Computed values

When As_Al at the As core of the 30° Shockley partial dislocation in aluminum arsenide (AlAs) [F$\bar{4}$3m] (Burgers vector 1/6⟨112⟩, line along ⟨110⟩, glide plane (111), core structure: glide set, with its core atoms paired along the line, one defect per 16.1 Å of line) is calculated with DFT (r2SCAN) (remark: this method missed its lab check in Si), the defect–dislocation binding energy at midgap E$_{F}$, q = 0 at the core and q = +1 in the bulk, positive for attraction is 0.82 eV, the defect–dislocation interaction energy at defect charge q = +1, with attraction counted as positive is 0.08 eV and the defect–dislocation interaction energy at defect charge q = 0, with attraction counted as positive is 0.78 eV. We ran ωB97M-V//ωB97X-D3(BJ) on the gas-phase protolysis Hf(N(CH3)2)4 + H2O2 → Hf(N(CH3)2)3(OOH) + HN(CH3)2 (remark: this method missed its lab check on activation energies; part of the path wasn't followed, so the barrier may be higher) and found that its singlet TS enthalpy relative to isolated reactants (T = 298 K) is -57.6 kJ/mol. When a Si atom (bonded to 1 H at 1.46 Å and 3 O at 1.60 to 1.62 Å; bonded to the added H; 2.7 Å into the amorphous SiO2 from the interface) at interstitial H (charge -1; 4.1 Å into the amorphous SiO2 from the interface) in a stack of m-phase HfO$_{2}$(001) on an amorphous SiO$_{2}$ layer is calculated with hybrid DFT (HSE06) (remark: one small model of the interface), the ground-state intrinsic atomic orbital (IAO) charge on the silicon atom is 1.59 e. We ran hybrid DFT (HSE06) on Pd substituting for Al in wurtzite AlN [P6$_{3}$mc] (charge -1, spin 1, about Cs symmetry, nucleus: Pd with 4 N at 2.13 to 2.16 Å, part of the defect and with the most spin) (remark: transition-metal guests' couplings missed their lab check; the orbital term is left out, and may be large) and found that its Pd-105 hyperfine principal value with the smallest modulus is 47.1 MHz, its ¹⁰⁵Pd hyperfine tensor eigenvalue of intermediate absolute value is 76.8 MHz, its largest-magnitude principal value of the ¹⁰⁵Pd hyperfine tensor is 83.0 MHz and its core-polarisation contribution to the isotropic ¹⁰⁵Pd hyperfine constant is 18.8 MHz. We ran DFT (r2SCAN) on Y diffusing by the vacancy mechanism in titanium silicide (Ti$_{5}$Si$_{3}$) [P6$_{3}$/mcm] (Ti-site substitutional–vacancy pair, vacancy also on the Ti site) and found that its local magnetic moment on Y in the most stable configuration is 0 Bohr magnetons, its relaxation volume in the lowest-energy state is 6.0 Å³, its closest Y-Si contact in the lowest-energy structure is 2.69 Å and its closest Y-Ti contact in the lowest-energy structure is 3.13 Å. We ran r2SCAN ΔSCF on r2SCAN+rVV10 geometries on a C atom (in C4H10Ga; bonded to 3 H and C; 2.3 Å above the adsorbate-free surface's top heavy atom) of the adsorbed product of the step GaEt3 → GaEt2* + Et* on pristine ($\bar{1}$11) facet of m-HfO$_{2}$ (surface coverage 0.76 nm⁻²) (remark: its lab check passed, but had no case like this; the product may have lower forms) and found that its C 1s core ionization energy (relative to the vacuum level of the surface with no adsorbate, calibrated using one experimental peak) is 290.01 eV. When CaNiIn$_{4}$ intermetallic [Cmcm] (J ⟂ [100] within the (010) surface plane, single crystal, Fuchs-Sondheimer-type diffuse surfaces with p = 0) is calculated with r2SCAN + a Boltzmann size-effect model (remark: not checked against measurements; its bulk resistivity comes from a calculation that missed its lab check), the thin-film resistivity at 295 K and 5 nm thickness is 28.1 μΩ·cm, the thin-film resistivity at 295 K and 10 nm thickness is 21.6 μΩ·cm and the thin-film resistivity at 295 K and 20 nm thickness is 18.1 μΩ·cm. When an adsorbed Au monomer at a type-B step (triangular microfacet) on Co(0001) is calculated with transition-state theory on r2SCAN+rVV10 with RPBE's prefactor (remark: this method missed its lab check on barriers; only a scale, as the barrier is under 3 kT), the terrace diffusion hop rate per path at 25 °C is 6.3e+10 s⁻¹, the terrace diffusion hop rate per path at 100 °C is 1.1e+11 s⁻¹, the terrace diffusion hop rate per path at 250 °C is 2e+11 s⁻¹ and the terrace diffusion hop rate per path at 400 °C is 2.8e+11 s⁻¹. We ran hybrid DFT (HSE06) on Hf substituting for Ga in zincblende GaP [F$\bar{4}$3m] (charge -1, spin 1, about C3v symmetry, nucleus: P with 3 Ga at 2.34 Å and 1 Hf at 2.49 Å, 2.49 Å from the atom with the most spin) (remark: the isotropic part lacks core polarization) and found that its weakest principal phosphorus-31 hyperfine coupling is -40.0 MHz, its intermediate-magnitude principal value of the ³¹P hyperfine tensor is -40.0 MHz and its largest-magnitude principal value of the ³¹P hyperfine tensor is -41.7 MHz. When Be substituting for In in zincblende InSb is calculated with DD-RSH-CAM + a hydrogenic model with r2SCAN's band mass (remark: an unsure finite-size correction; spin-orbit coupling matters here, and is left out; this method missed its lab check), the E(0/-1) - E$_{VBM}$ is 0.02 eV and the E$_{CBM}$ - E(0/-1) is 0.42 eV. We ran ωB97M-V/SMD//B3LYP-D4 with 12 explicit outer waters on [Ga(H$_{2}$O)$_{6}$]³⁺(aq) + C$_{10}$H$_{8}$N$_{2}$(aq) ⇌ [Ga(C$_{10}$H$_{8}$N$_{2}$)(H$_{2}$O)$_{4}$]³⁺(aq) + 2 H$_{2}$O (ligand, in any protonation state: 2,2′-bipyridine) (remark: this method missed its lab check; the method's mean absolute error on like measurements is 2.5 log units) and found that its log₁₀ K$_{bind}$ (25 °C) is 8.1 and its standard Gibbs free energy of reaction at 25 °C is -46.5 kJ/mol. We ran hybrid DFT (HSE06) on N on Se's site next to P on Se's site in 2H-WSe2 [P63/mmc] (2H polytype, at the measured lattice, charge 0, C1 symmetry, local vibrational mode: the 2nd highest of 7) and found that its harmonic wavenumber ν̃ is 609 cm^-1. We ran HSE06 ΔSCF on r2SCAN+rVV10 geometries on a surface O atom (bonded to Zn, and to Si of the adsorbate; accepting an H bond from O; 0.6 Å above the adsorbate-free surface's top heavy atom) beside reacted SiHCl3 (split into Cl2HSi (on O) and Cl (on Zn)) on hydroxylated (0001) surface of wurtzite ZnO with 5.6 bridging OH groups per nm² (surface coverage 0.92 nm⁻²) (remark: its lab check passed, but had no case like this; the slab has an unscreened polarization field; the slab's own field lowers the top's lines by roughly 0.2 eV against the substrate's; other products may be lower) and found that its O 1s core ionization energy (relative to the vacuum level of the surface with no adsorbate, calibrated using one experimental peak) is 534.09 eV and its oxygen 1s core-electron binding energy shift (ΔCEBE) from the same level in the substrate is 0.98 eV. When the reaction 1/2 Cl2(g) → Cl(surface) on rhodium (111) surface, bare before adsorption, with 5.4 × 10¹⁴ Cl atoms/cm² adsorbed (0.75 nm² slab cell) is calculated with rev-vdW-DF2//r2SCAN+rVV10 (remark: r2SCAN+rVV10 missed its lab check; r2SCAN+rVV10's magnetism here may be an artefact), the mean differential reaction energy over the range from zero to this coverage is -2.10 eV and the mean reaction energy between 4.0 nm⁻² and this coverage is -1.98 eV. We ran r2SCAN ΔSCF on r2SCAN+rVV10 geometries on a Mo atom (bonded to 6 C) of intact adsorbed Mo(CO)6 on clean Pt(111) (surface coverage 0.94 nm⁻²) (remark: its lab check passed, but had no case like this; its calibration, in a metal, may not carry over; at best metastable, as a reacted form is lower; less sure for a transition metal in a compound) and found that its Mo 3d5/2 binding energy (referenced to the Fermi level, calibrated to one measured line) is 227.84 eV. We ran r2SCAN-D4/SMD//B3LYP-D4 on H$_{3}$PO$_{4}$ attack on a Hf(OH)$_{3}$-OHf(OH)$_{3}$ cluster representing HfO$_{2}$ with Hf–O bond rupture in aqueous medium (no extra explicit waters, [etchant] = 1 mol/L, route where the incoming group first coordinates the metal) (remark: this method missed its lab check; includes the metal's uptake of water; the metal may hold too few waters; forms with a further bridge, which can be much lower, were left out) and found that its reactant-complex free energy at 25 °C, referenced to the free reactants is -29.2 kJ/mol, its free energy of intermediate 1 (bond not yet cleaved, new ligand other than water bound to the metal) at 25 °C with respect to the separated reactants is -35.2 kJ/mol, its Gibbs free energy of the second intermediate (bond intact, new non-water ligand on the metal) relative to the separated reactants at 25 °C is -83.4 kJ/mol, its Gibbs energy ΔG at 25 °C of the third intermediate referenced to the separated reactants (uncleaved bond, new ligand other than water at the metal centre) is -56.8 kJ/mol, its Gibbs energy change from the isolated reactants to the fourth transition state (hafnium–oxygen bond formation) at 25 °C is -45.6 kJ/mol and its ΔG$_{INT4}$ relative to infinitely separated reactants (bond unbroken, new group other than water bound to the metal), 25 °C is -85.0 kJ/mol. When the pre-abstraction complex for SiH$_{3}$N(CH$_{3}$)$_{2}$ + Br → SiH$_{2}$N(CH$_{3}$)$_{2}$ + HBr (gas phase) (multiplicity: doublet) is calculated with PW6B95-D3(BJ)//ωB97X-D3(BJ) (remark: not checked against measurements), the ΔH(298 K) relative to separated reactants is -61.6 kJ/mol. When the aqueous cleavage of the Si-N bond of Si(OH)F2-NHSiH3 (a cluster model of silicon nitride) by H2PO4⁻ (3 further explicit waters, etchant at 1 mol/L, associative path) is calculated with r2SCAN-D4/SMD//B3LYP-D4 (remark: this method missed its lab check; ωB97M-V's Si-N barriers are far below those from measured etch rates), the overall free-energy barrier ΔG‡ (25 °C, largest climb from the reactants or any earlier minimum) is 13.0 kJ/mol and the base-10 logarithm of the per-bond Eyring rate in s⁻¹ at 25 °C and an etchant concentration of 1 mol L⁻¹ is 10.5. We ran r2SCAN ΔSCF on HSE06 geometries on a Si atom (bonded to 4 O at 1.62 to 1.65 Å; 3.9 Å from the defect's centre; 2.3 Å into the amorphous SiO2 from the other interface) at interstitial H (charge +1; 5.4 Å into the amorphous SiO2 from the interface) in a stack of SiO$_{2}$ on (001) silicon (model 2) (remark: atoms' shifts narrowly missed their lab check; one small model of the interface; the frozen core made Si's shifts 12% too large in test molecules) and found that its Si 2p core-level shift relative to the same atom in the defect-free structure is 0.62 eV. When P substituting for Si in ZrSiO$_{4}$ [I4$_{1}$/amd] (charge 0, spin 1/2, about Cs symmetry, nucleus: Si with 4 O at 1.61 to 1.63 Å, 3.67 Å from the atom with the most spin, mean of 2 alike) is calculated with PBEsol on HSE06 geometries (remark: this charge is never the stable one; not a gapped ground state in this method; the isotropic part lacks core polarization), the ²⁹Si a$_{iso}$ is -0.26 MHz and the ²⁹Si anisotropic hyperfine parameter b (with A∥ = a + 2b) is -0.53 MHz. When Bi on Ge's site next to interstitial H in diamond-cubic Ge [Fd-3m] (at the measured lattice, charge 0, atom: Ge with 1 H at 1.59 Å, 3 Ge at 2.42 Å and 1 Bi at 3.02 Å, 1.6 Å from the defect) is calculated with DFT (r2SCAN), the ground-state Bader charge of Ge is 0.24 e and the defect-induced change in the Bader charge on germanium is 0.24 e. We ran rev-vdW-DF2 on solid Hf(C17H29)(C7H7) (C17H29 has SMILES CC(C)(C)c1cc(C(C)(C)C)[c-](C(C)(C)C)c1, C7H7 has SMILES C1=CC=C[CH-]C=C1) (molecular crystal, space group P21/c, 4 formula units per primitive cell, hypothetical packing copied from the Zr analogue) (remark: this method missed its lab check on differences between like compounds; this functional's sublimation energies depend on the pseudopotentials) and found that its static-lattice sublimation energy is 132.9 kJ/mol, its estimated sublimation enthalpy ΔH$_{sub}$ at 298 K (static ΔE$_{sub}$ − 2RT) is 128.0 kJ/mol, its static sublimation energy without molecular relaxation is 138.4 kJ/mol and its negative of the intramolecular strain energy in the crystal is -5.5 kJ/mol. When interstitial H in amorphous In-Sn oxide (In:Sn = 1:1) is calculated with DFT (r2SCAN) (remark: a learned potential made the glass; not checked against measurements; some of its traps are shallow in r2SCAN, and may ionise in a larger cell), the between-site standard deviation of E$_{OH}$ − E$_{hydride}$ (charge state -1, OH adjacent to two trapped electrons) is 0.51 eV. When the reaction Ru(C2H5)Cp(CO)2* → Ru(C2H4)Cp(CO)2* + H* on Ru(10-15) precovered with 11.8 H per nm² (slab cell with a surface area of 1.69 nm²) is calculated with harmonic transition-state theory on rev-vdW-DF2 (remark: this method missed its lab check on clean surfaces' barriers; the barrier may be too high, as the path starts above the reactants' lowest state; may be too fast, as any rise to the separated fragments isn't counted), the 200 °C forward rate constant, log10(k/s⁻¹) is -0.4, the 300 °C forward rate constant, log10(k/s⁻¹) is 1.8, the 400 °C forward rate constant, log10(k/s⁻¹) is 3.4 and the log10 of the reactive sticking probability at 300 °C, assuming no blocking by the layer is -0.1. When an O atom (bonded to 3 In; to 4 In without the defect; 3.68 Å from the defect) at interstitial H (charge -1; as H on metal; nearest metals In at 1.8 Å, In at 2.0 Å, In at 3.1 Å, In at 3.2 Å and In at 3.2 Å) in In$_{2}$O$_{3}$ with an amorphous structure is calculated with DFT (r2SCAN) (remark: such values missed their lab check; a learned potential made the glass; usually not the lowest form at this charge), the ¹⁷O NMR quadrupolar coupling parameter C_Q is 3.40 MHz and the EFG asymmetry parameter η is 0.23. When La/V co-doped tetragonal ZrO$_{2}$ (P42/nmc) with 9.38% La and 9.38% V on the cation sites (no applied stress, one SQS realization with cell contents Zr$_{26}$La$_{3}$V$_{3}$O$_{64}$) is calculated with DFT (r2SCAN) (remark: the same calculation in r2SCAN+rVV10 missed its lab check; the polar phase is strongly distorted; the tetragonal cell is distorted, and is tetragonal only on average), the relative energy (polar Pca2_1 phase = 0) is -41.0 meV per formula unit. When an O atom (neighbours Zn at 1.87 Å (which has 3 O), Zn at 1.99 Å (4 O), Zn at 2.00 Å (4 O), Zn at 2.03 Å (4 O); 2.8 Å from the defect) at an O vacancy (charge +2; the missing O was bonded to 1 In and 3 Zn; nearest metals Zn at 1.6 Å, Zn at 2.2 Å, Zn at 2.2 Å, In at 3.2 Å and In at 3.3 Å) in non-crystalline In-Zn oxide of metal composition In:Zn = 1:2 (broadening of 1 eV, energy axis shifted so the ZnO peak matches experiment) is calculated with r2SCAN with a full core hole (remark: not checked against measurements; a learned potential made the glass; includes a lasting rearrangement of the glass), the maximum cross-section σ$_{max}$ of the 1st of 4 O K-edge absorption peaks is 1.09 Mb, the X-ray absorption cross-section σ at the 2nd of 4 O K-edge peaks is 0.95 Mb, the O K-edge XANES peak cross-section (peak 3 of 4) is 0.47 Mb and the oxygen K-edge X-ray absorption cross section at peak 4 of 4 is 0.45 Mb. We ran DFT (r2SCAN) on Cr substituting for La in hexagonal La$_{2}$O$_{3}$ [P$\bar{3}$m1] (total magnetization (μB): 3 for q = 0, 4 for q = -1) (remark: the carrier changes its orbital on the way; one vibration describes it poorly; the host also self-traps holes; such barriers missed their lab check, and real ones can be far lower) and found that its Marcus hole-capture barrier, q = -1 is 0.14 eV. When inward diffusion of H at the Al-terminated γ-TiAl(110) surface (indices of the four-atom cell, the most weakly bound atom of an adsorbed layer of 10.2 H atoms/nm² (7 per cell), with the others left on the surface, from its most stable site on the surface to that up to 2.15 Å deep, no tunneling) is calculated with RPBE + harmonic transition-state theory on rescaled rev-vdW-DF2 geometries and vibrations (remark: not checked against measurements; rough, as the saddle is mainly a motion of other atoms), the log₁₀ rate constant (s⁻¹) at 200 °C is 0.8, the log₁₀ rate constant (s⁻¹) at 300 °C is 2.9 and the log₁₀ rate constant (s⁻¹) at 400 °C is 4.4. We ran HSE06-D3(BJ)//r2SCAN+rVV10 on the ligand transfer F* + BCl3 → Cl* + BFCl2, which hands Cl to a top Al atom (originally bonded to 5 F; already with 1 Cl in place of as many F) on 5-fold site of α-AlF$_{3}$(01$\bar{1}$2) (1.92 nm² slab cell) (remark: not checked against measurements; other bonds change too) and found that its E$_{ads}$ before reaction (negative = bound) is -0.71 eV. We ran rev-vdW-DF2 on CO adsorbed on a PtSi(011) slab (axes b < a < c), Si-terminated and precovered with 15.8 Si per nm² (slab cell with a surface area of 1.58 nm²) (remark: this method missed its lab check on clean surfaces; the surface itself rearranges; the search may have missed a lower arrangement of the layer) and found that its adsorption energy, with more negative values meaning stronger binding is -0.89 eV and its change in adsorption energy relative to the clean surface (positive = weaker binding) is -0.24 eV. We ran r2SCAN with a full core hole on an O atom (of a hydroxyl; neighbours Zn at 1.94 Å (which has 4 O), Zn at 2.08 Å (4 O), Zn at 2.12 Å (4 O); H at 0.967 Å; 0.97 Å from the defect) at interstitial H (charge +1; as a hydroxyl; nearest metals Zn at 2.4 Å, Zn at 2.6 Å, Zn at 2.6 Å, Zn at 2.6 Å and Zn at 2.7 Å) in non-crystalline Ga-Zn oxide of metal composition Ga:Zn = 1:5 (broadening of 1 eV, energy axis shifted so the ZnO peak matches experiment) (remark: not checked against measurements; a learned potential made the glass) and found that its maximum cross-section σ$_{max}$ of the 1st of 3 O K-edge absorption peaks is 0.98 Mb, its X-ray absorption cross-section σ at the 2nd of 3 O K-edge peaks is 1.39 Mb and its O K-edge XANES peak cross-section (peak 3 of 3) is 0.47 Mb.